According to a learned potential, on slabs that it relaxed and DFT didn't, Ni₁₂Sn₃Te₂ (space group C2/m) has an average surface energy of the equilibrium crystal shape from slabs relaxed with a machine-learned potential rather than DFT of 1.02 J/m2, a fractional contribution of the dominant facet family to the Wulff surface area, using MLFF-relaxed rather than DFT-relaxed slabs of 57 %, a flatness of the Wulff construction from slabs optimized with a machine-learned interatomic potential and not with DFT of 3.05, an elongation of the equilibrium crystal shape from slabs relaxed with a machine-learned potential rather than DFT of 1 and a sphericity Ψ of the Wulff construction from slabs optimized with a machine-learned interatomic potential and not with DFT of 0.76.